Calculated properties

When chromium(110) on rutile-type ruthenium dioxide (110) is calculated with r2SCAN+rVV10 (remark: this method failed its lab check), the work of separation is 3.79 J/m², the work of adhesion (at most twice the metal's surface energy) is 3.79 J/m² and the contact angle is 78 degrees.
When oP10-CrB4(101) on rhombohedral KLaO2(10-14) is calculated with r2SCAN+rVV10 (remark: this method failed a lab check: work of separation), the work of separation is 1.12 J/m².
We ran r2SCAN+rVV10 on orthorhombic nickel germanide (001) on fcc palladium(100) and found that its work of separation is 3.95 J/m², its shortest distance across is 2.33 Å and its contact potential is -0.57 eV.
When orthorhombic antimony trisulfide (100) on cubic Ca3BiN(110) is calculated with r2SCAN+rVV10, the work of separation is 0.70 J/m², the shortest distance across is 2.78 Å and the interface dipole is 2.36 eV.